Computed values

Q: What does HSE12s give for a Cu2 Ge1 Se1 Te2(100) slab (Imm2, No. 44) (4.2 Å thin film)?
A: The calculated smallest direct gap is 1.539 eV.

Task: estimate the PBEsol result for a Sc1 Te1(110) slab (P4/nmm, No. 129) (8.4 Å thin film).
Answer: electron work function 3.3 eV

Task: estimate the PBEsol result for the (110) surface of CrMoAs2 (Pmc21) (8.7 Å film) (remark: doubtful).
Answer: surface energy γ 1.5 J m-2

Task: estimate the HSE06 result for Fe replacing B in chalcopyrite CuBSe2 (1-in-10 replacement).
Answer: calculated energy gap between occupied and unoccupied states 1.032 eV, net spin magnetic moment per cell 5 μ_B and maximum spin magnetic moment on a single atom 3.761 μ_B

Task: estimate the r2SCAN result for Hf3TiAu4 (Fmm2).
Answer: formation energy from the elements -0.5 eV atom⁻¹

Q: What does r2SCAN+rVV10 give for a sheet of Sn3CuO4?
A: The DOS within ~0.4 eV of EF is 0.120 states/eV per atom.

Task: estimate the LDA result for an Al1 Ga1 N4 Sc2(010) slab (C2/m, No. 12) (6.1 Å thin film).
Answer: VBM depth below vacuum 4.3 eV

Task: estimate the r2SCAN result for Ba1 O3 (Aea2, No. 41) (remark: doubtful: two programs disagree under PBEsol).
Answer: CBM effective mass 1.31 m_0

Task: estimate the r2SCAN result for Ca1 Li1 Si2 (Pnma, No. 62).
Answer: DOS within ~0.4 eV of EF 0.270 states/eV per atom

Q: What does PET-MAD-S 1.6 (machine-learned potential) give for Cs2AgAuTe2 (P-6m2)?
A: The atomic volume is 37 Å³/atom.

Task: estimate the AM05 result for Zn replacing Fe in Fe2 Pd1 Pt1 Si2 (P4mm, No. 99) (1-in-8 replacement).
Answer: DOS within ~0.4 eV of EF 0.662 states/eV per atom, spin polarization near the Fermi level -65.36 %, net spin magnetic moment per cell 11.36 μ_B and maximum spin magnetic moment on a single atom 2.255 μ_B

Q: What does PBEsol give for an anatase TiO2(101) slab (10.5 Å thin film)?
A: The surface energy γ is 0.6 J m-2.
In the lab, TiO2 (anatase, I41/amd) shows a mean surface energy of 0.7 J/m².

Task: estimate the HSE12s result for a Cu1 Ga2 Pd3(010) slab (Ibam, No. 72) (19.7 Å thin film) (remark: doubtful: it includes the strain energy of another functional's geometry).
Answer: surface energy γ 1.1 J m-2

Task: estimate the r2SCAN result for YNi4Ga2Al (R-3m).
Answer: DOS within ~0.2 eV of EF 0.426 states/eV per atom, modulus of rigidity (Hill average) 58.41 GPa, aggregate Young's modulus Y (VRH) 152.2 GPa, single-crystal elastic constant C11 242.8 GPa, single-crystal elastic constant C12 112.6 GPa and single-crystal elastic constant C13 82.36 GPa

Task: estimate the r2SCAN result for Si replacing Ga (site 1 of 3) in a sheet of Ga3 In1 Se4 (doped with 5.56% silicon) (remark: doubtful).
Answer: electron work function 3.8 eV

Q: What does r2SCAN+SOC give for V substituting for Ta (site 1 of 2) in HfTa3C4 (I4/mmm) (1 in 12)?
A: The DOS within ~0.4 eV of EF is 0.293 states/eV per atom.

Q: What does r2SCAN give for the (11-20) surface of RbK2Bi (P-6m2) (15.4 Å film)?
A: The electron affinity is 2.5 eV.

Task: estimate the PBEsol result for Ta2 V1 W3 (P4/mmm, No. 123).
Answer: DOS within ~0.2 eV of EF 0.763 states/eV per atom, modulus of rigidity (Hill average) 70.87 GPa, aggregate Young's modulus Y (VRH) 195.0 GPa, single-crystal elastic constant C11 376.9 GPa, single-crystal elastic constant C12 199.7 GPa and single-crystal elastic constant C13 203.3 GPa

Q: What does PBEsol give for the (010) surface of Gd2Si2O7 (P21/c) (11.0 Å film)?
A: The VBM depth below vacuum is 6.0 eV.

Q: What does r2SCAN give for a Co6 Mn5 Si1(001) slab (Immm, No. 71) (5.9 Å thin film) (remark: doubtful)?
A: The electron work function is 4.6 eV.

Q: What does r2SCAN+rVV10 give for B replacing C (next to 3 Ta and 3 W) in C4 Mo2 Ta1 W1 (P3m1, No. 156) (1-in-16 replacement)?
A: The DOS within ~0.4 eV of EF is 0.366 states/eV per atom.

Q: What does r2SCAN give for Cu4 La1 S4 Te4 Y3 (P1, No. 1)?
A: The CBM effective mass is 0.45 m_0.

Q: What does HSE06 give for an Ag1 Au1 Hf1(100) slab (P4/nmm, No. 129) (5.1 Å thin film)?
A: The DOS within ~0.2 eV of EF is 0.495 states/eV per atom.

Task: estimate the rVV10 result for a nanosheet of Bi2 Ga1 Sb1 Te6 (Pm, No. 6) (1 layer thick).
Answer: formation energy from the elements -0.1 eV atom⁻¹

Task: estimate the HISS+SOC result for the (100) surface of Ba2Cu2Cd2S5 (C2/m) (13.2 Å film).
Answer: VBM depth below vacuum 4.7 eV

Q: What does SevenNet-0 (machine-learned potential) give for the (001) surface of VAu8 (I4/mmm) (6.0 Å film) (remark: not the ground state)?
A: The surface energy γ is 1.0 J m-2.

Q: What does TM give for a L10 CoNi(110) slab (P4/mmm, No. 123) (8.6 Å thin film)?
A: The net magnetic moment μ is 1.3 μ_B/atom.

Q: What does r2SCAN give for Zn replacing Ga (4-fold site) in Ga3 La2 Pd4 Si1 (C222, No. 21) (1-in-9 replacement)?
A: The DOS within ~0.4 eV of EF is 0.548 states/eV per atom.

Q: What does BEEF-vdW give for a neutral Ge-on-V antisite (site 1 of 4) in V6WGe (Amm2) (32-atom cell, from the pure elements) (remark: doubtful: it includes the strain energy of another functional's geometry)?
A: The defect formation energy is -0.8 eV.

Task: estimate the PBEsol result for a film with its surfaces parallel to the (11-20) planes of N1 Sc2 Sn1 (thickness t ≈ 10 Å (ordered-cell indices), Lu substitution at the outermost Sc sites).
Answer: electron work function 3.1 eV

Task: estimate the PET-OMAD-S (machine-learned potential) result for Cd1 Hg5 S3 Se3 (Cm, No. 8).
Answer: bulk elastic modulus 54 GPa

Q: What does HSE06 give for a Cu1 Sb1 Te1(110) slab (Pnma, No. 62) (8.2 Å thin film)?
A: The calculated bandgap is 1.0 eV.